Formula, Space group, Method, Remark, Maximum atomic magnetic moment μ_max [Bohr magnetons], Js [T], Magnitude of the spin polarisation P at the Fermi energy [%], Energy by which FM order is favored over the best competing order [meV per magnetic atom]
Hf₂V₅Ni₃, "Pmma, no. 51", r²SCAN, the magnetic order is undecided, 1.01, 0.08, 13, -2
Sr₂Mo₂O₅, "Pbam, no. 55", r²SCAN, the magnetic order is undecided, 0.32, 0.04, 34, 0.0